Computed values

Task: estimate the LDA result for Cd₂OTe [#156] (pressure: 1 GPa).
Answer: near-Fermi-level density of states (DOS, window half-width ≈ 0.2 eV) 0.262 states/eV per atom

Task: estimate the PBE result for GeSb₂Se₂Te₂ [#44].
Answer: E_form -0.1 eV per atom